DFT results

* Cs2InCrCl6 (Fm-3m): PBEsol+DMFT (remark: not the ground state) largest long-lived d-shell local moment in the paramagnetic state 3.146 μ_B, largest instantaneous d-shell magnetic moment 3.310 μ_B
* SrHF (P4/nmm), (101) face, 13.3-Å-thick slab: DFT (LDA) E_vac − E_CBM 2.17 eV
* MgSnFeF₆ (C2): HSE03 theoretical E_LUMO − E_HOMO 3.441 eV, maximum atom-resolved spin moment 3.553 μ_B
* CoNiAs (P-62m), (10-10) surface, 20.8 Å film: SG4 near-Fermi-level density of states (DOS, window half-width ≈ 0.2 eV) 0.841 states/eV per atom
* HfNb₂P (Cmcm): DFT-PBEsol elastic Debye temperature θD 409.9 K
* SrCa₂LaNi (P4/mmm), Va_{Ni}⁰ defect, 30-atom simulation cell, with respect to the elemental phases: rev-vdW-DF2 (remark: doubtful: it includes the strain energy of another functional's geometry) formation energy E_f 0.77 eV
* NbCr (Pm-3m), (110) face, 6.5-Å-thick slab: DFT (LDA) work function φ 4.42 eV
* FeAuSb₄ (P2₁/c), (010) face, 12.8-Å-thick slab: DFT-r2SCAN magnetization M 0.15 μB per atom
* Ti₃Rh (Cmcm), (001) face, 17.5-Å-thick slab: vdW-DF3-opt1 (remark: doubtful: it includes the strain energy of another functional's geometry) surface energy 2.25 J/m2
* TiRhCo₄ (F-43m), Mg_{Ti} defect, 1-in-4 replacement: DFT-r2SCAN (remark: doubtful) ΔE_sub 1.25 eV
* Li₆CuB₄O₁₀ (P1), Va_{Li}⁰ defect (site 2 of 6), 42-atom simulation cell, with respect to the elemental phases: DFT-r2SCAN formation energy E_f 3.08 eV
* HfZrO₄ (I4₁/a): vdW-DF3-opt1 theoretical Eg 4.27 eV